Calculated properties

HISS gives a near-interface Ga dangling bond with three N back-bonds at Al$_{2}$SiO$_{5}$/GaN(0001) (0.9 Å into the GaN from interface 1, the Ga face, (0001), of GaN against Al2SiO5, total charge 0, reaction: among the atoms of Ga• + H2, a step that breaks H-H and forms Ga-H) (remark: one path at one site in one model; not checked against measurements) an energy of the initial state with respect to the neutral dangling bond plus free H$_{2}$ of 1.04 eV.

HSE06 gives a germanium dangling bond back-bonded to three germanium atoms near the interface of GeO$_{2}$ with Ge(110) (0.8 Å into the Ge from interface 2, total charge 0, reaction: Ge• + H2 → Ge-H + H) (remark: one path at one site in one model; the released atom ends up bonded, not free; not checked against measurements) an energy of the initial state with respect to the neutral dangling bond plus free H$_{2}$ of 0.38 eV, an apparent reaction barrier measured from the isolated neutral dangling bond and gaseous H$_{2}$ of 1.68 eV and a relative energy of the final state (zero: separated neutral dangling bond and H$_{2}$ gas molecule) of 0.79 eV.